Computed values

According to PBE, Mg2CdPr in Fm-3m has a mass density of 5.089 g/cm^3, a mean NN distance of 3.175 Å, a length of lattice vector a of 7.332 Å, an average distance from Mg to its 8 nearest neighbors of 3.175 Å and an average distance from Cd to its 8 nearest neighbors of 3.175 Å. According to PBE, HfN2W in P-6m2 has an enthalpy of formation of -0.9 eV per atom.